[r²SCAN] tetragonal NbFe₂Ni (P4/mmm, no. 123): resistivity–mean free path product along the worst axis = 13.5 ×10⁻¹⁶ Ω m², transport spin polarisation = -48 %
[r2SCAN+rVV10] BaSrS2 (R-3m): incompressibility = 50 GPa